When the I2 stacking fault on (0001) in InAs in P63mc is calculated with PBEsol on r2SCAN geometries, the fault energy per unit area is -32.0 mJ/m².
When the (111) extrinsic stacking fault in C in Fd-3m is calculated with PBEsol on r2SCAN geometries (remark: not checked against measurements), the fault energy per unit area is 203 mJ/m².
We ran r2SCAN on the (110) antiphase boundary in SiC in F-43m (electron-doped to 10×10²⁰ free carriers/cm³, after lateral sliding from ideal registry) (remark: not checked against measurements) and found that its fault energy per unit area is 2275 mJ/m².
When the (110)-plane stacking fault in WSi2 in I4/mmm (displaced by 1/4[1-11], at an equibiaxial in-plane strain of 2% in tension) is calculated with PBEsol on r2SCAN geometries (remark: the same calculation in r2SCAN missed its lab check), the fault energy per unit area is 372 mJ/m².
When the I_2 stacking fault on (0001) in Os in P6_3/mmc (ε_xx = ε_yy = −2%, with x and y in the plane) is calculated with r2SCAN (remark: not checked against measurements), the fault energy per unit area is 703 mJ/m².
When the anion-plane coherent twin interface on (111) in TaC in Fm-3m is calculated with r2SCAN (remark: not checked against measurements), the fault energy per unit area is 492 mJ/m².
When the coherent twin boundary with (111) as the twin plane in GaN in F-43m (twin related by rotation about the plane normal, not by reflection) is calculated with r2SCAN (remark: not checked against measurements), the fault energy per unit area is -27.3 mJ/m² and the unrelaxed fault energy is -27.1 mJ/m².
We ran LDA on r2SCAN geometries on the (110) antiphase boundary in ZnTe in F-43m (with an in-plane translation away from the ideal structure) (remark: not checked against measurements) and found that its fault energy per unit area is 1121 mJ/m².
We ran r2SCAN on the coherent twin boundary with (111) as the twin plane in BAs in F-43m (rotational twin, free-electron concentration 10×10²⁰ cm⁻³) (remark: not checked against measurements) and found that its fault energy per unit area is 33.0 mJ/m².
We ran PBEsol on r2SCAN geometries on the I2 stacking fault on (0001) in a random wurtzite Ga0.5In0.5N alloy (no segregation) (remark: the same calculation in r2SCAN missed its lab check; probably too high, by a chance of its cells) and found that its stacking-fault energy γ_SF is 65.3 mJ/m².
When the (0001) extrinsic stacking fault in Be in P6_3/mmc is calculated with RPBE on r2SCAN geometries (remark: not checked against measurements), the fault energy per unit area is 797 mJ/m².
We ran HSE06 on r2SCAN geometries on the (10-10) inversion domain boundary with the IDB* structure in BeO in P6_3mc (remark: not checked against measurements) and found that its fault energy per unit area is 196 mJ/m².